DFT results

Calculations on S replacing Al at the Σ11(113)[1-10] symmetric tilt GB of L1_2-Al3Sc (preferred segregation site, areal solute density 1/1.11 nm⁻²) with r2SCAN yield a shortest S-Sc distance from the solute of 2.47 Å, a shortest S-Al distance from the solute of 2.65 Å, a Bader charge of the S solute of -1.52 e and a Voronoi volume V_V of solute S of 18.6 Å3.